* methylated amorphous SiO2 (a model of SiOCH), with 2.8 Si-CH3 and 1.4 OH per nm², reaction [C2H3O2]* + HfCl4 → Cl* + [C2H3O2]HfCl3 at a full inhibitor layer of acetic acid (bound by AcOH + OH* → C2H3O2* + H2O; 0.7 per nm²), 1.45 nm² cell: ωB97M-V//r²SCAN+rVV10 (remark: not checked against measurements; one patch of a glass that a learned potential made; the slab may have a lower form) apparent barrier (transition state vs. separated reactants) 0.17 eV, activation barrier from the adsorbed state 1.23 eV, ΔE_rxn (separated reactants → adsorbed products) -0.57 eV, ΔE_rxn (separated reactants → separated products) 0.05 eV
* non-crystalline Al2O3 with 7.2 surface OH groups per square nanometer, reaction Ru(C6H6)(chd) → Ru(C6H6)* + chd (with further changes of bonds; Ru(C6H6)(chd) = (benzene)(1,3-cyclohexadiene)ruthenium), 1.11 nm² supercell: rev-vdW-DF2//r²SCAN+rVV10 (remark: r2SCAN+rVV10 missed its lab check on barriers; a lower path may exist; crowded by its periodic images; one patch of a glass that a learned potential made; other bonds change too; the slab has a lower form) apparent barrier (transition state vs. separated reactants) 1.24 eV
* a-Si3N4 surface bearing 4.3 NH2 groups and 4.3 NH groups per nm², reaction N-H* + Hf(NMe2)4 → N-Hf(NMe2)3* + HNMe2 (Hf(NMe2)4 = tetrakis(dimethylamido)hafnium) at a full inhibitor layer of acetylacetone (enol) (bound by Hacac + NH2* → C5H7O2* + NH3; 3.4 per nm²), less one molecule per cell,, 1.16 nm² supercell: HSE06-D3(BJ)//r²SCAN+rVV10 (remark: not checked against measurements; its edge-sharing tetrahedra may be unusually reactive; one patch of a glass that a learned potential made; the slab has a lower form) apparent barrier (transition state vs. separated reactants) 1.36 eV, activation barrier from the adsorbed state 2.28 eV, ETS(inhibited) − ETS(uninhibited), each at its best site 2.29 eV, ΔE_rxn (separated reactants → adsorbed products) 0.90 eV, ΔE_rxn (separated reactants → separated products) 0.73 eV
* bare W(110) surface, reaction HfCp(NMe2)3 → C11H22HfN3* + H* (by C-H scission; HfCp(NMe2)3 = (cyclopentadienyl)tris(dimethylamido)hafnium) at a full inhibitor layer of butanal (bound by butanal → C4H7O* + ½ H2; 4.0 per nm²), 1.48 nm² supercell: optB88-vdW//r²SCAN+rVV10 (remark: not checked against measurements) apparent barrier (transition state vs. separated reactants) 1.22 eV, activation barrier from the adsorbed state 2.07 eV, ETS(inhibited) − ETS(uninhibited), each at its best site 3.74 eV
* bare Ru(0001) surface, reaction HfCp(NMe2)3 → C11H22HfN3* + H* (by C-H scission; HfCp(NMe2)3 = (cyclopentadienyl)tris(dimethylamido)hafnium) at a full inhibitor layer of benzaldehyde (bound by benzaldehyde → C7H5O* + ½ H2; 2.5 per nm²), 1.57 nm² supercell: r²SCAN+rVV10 (remark: not checked against measurements) apparent barrier (transition state vs. separated reactants) 0.29 eV, activation barrier from the adsorbed state 1.31 eV, ETS(inhibited) − ETS(uninhibited), each at its best site 3.35 eV
* bare Cu(111), reaction Ru(EtCp)2 → C14H17Ru* + H* (by C-H scission; Ru(EtCp)2 = bis(ethylcyclopentadienyl)ruthenium) at a full inhibitor layer of butylphosphonic acid (bound by BuPO3H2 → PC4H10O3* + ½ H2; 5.4 per nm²), less one molecule per cell,, 1.48 nm² cell: r²SCAN+rVV10 (remark: not checked against measurements; an unconfirmed saddle; the inhibitors move aside, over an unknown barrier; the reference layer relaxed to a lower form) apparent barrier (transition state vs. separated reactants) 2.17 eV, activation barrier from the adsorbed state 2.70 eV, ETS(inhibited) − ETS(uninhibited), each at its best site 2.21 eV